When BaF2 (Fm-3m) is measured, the band gap is 10.5 eV. Calculations on cubic BaF2 [Fm-3m] with HSE06 yield a theoretical band-gap energy of 8.76 eV.
Calculations on CsAs2S3 [Imm2, #44] with an optimally tuned hybrid (PBE-based, with a spin-orbit correction) yield a theoretical difference between the minimum direct gap and the fundamental gap with the optimally tuned hybrid functional of 0.18 eV.
Calculations on AlMg2SrBaLiN4(100) [P21/m, #11] with r2SCAN yield an E_surf of 0.87 J/m2.
With r2SCAN+rVV10, we obtain for γ-indium(II) selenide(11-20) [R3m, #160] an E_surf of 0.76 J/m2.
With r2SCAN, we obtain for CrY6O12(21-31) [R-3, #148] (non-spin-polarized) an ionization potential (IP) of 5.92 eV.
Calculations on Ti16Li7N24 [Cmmm, #65] with r2SCAN yield an incompressibility of 215 GPa.
With r2SCAN, we obtain for Mo3Nb2O14 [Pm, #6] a total magnetic moment per atom of 0.00 μB/atom.
Calculations on LiCa3SbO6 [R-3c] with r2SCAN yield a total magnetic moment per atom of 0.00 μB/atom.
Calculations on Hf5Na2N6 [R-3m, #166] with r2SCAN yield a rigidity modulus of 46 GPa and a Young's modulus E of 123 GPa.
Calculations on NbZrSi [P4/nmm, #129] with r2SCAN yield a rigidity modulus of 55 GPa and a Young's modulus E of 147 GPa.
With r2SCAN, we obtain for Al2NiLi [P4/mmm, #123] a crystallographic density D_x of 3.82 g/cc, an energy relative to the most stable decomposition products of 85 meV/atom, a cohesive energy E_c of 3.75 eV per atom and a total density of states (TDOS) at E_F of 0.23 per eV per atom.
Calculations on TaHf6GdO16 [P1, #1] with r2SCAN (remark: the magnetic order is undecided) yield a total magnetic moment per atom of 0.29 μB/atom.